{"compound": "Ti2TaBi", "space_group": "P4/mmm", "method": "r2SCAN", "E_form [eV per atom]": -0.12}
{"compound": "ordered PbS0.4Se0.4Te0.2", "space_group": "R3m", "system": "+1% uniaxial strain along [0001]", "method": "r²SCAN+rVV10", "strain energy per atom [meV atom⁻¹]": 0.427, "uniaxial tensile stress (negative in compression) [GPa]": 0.483}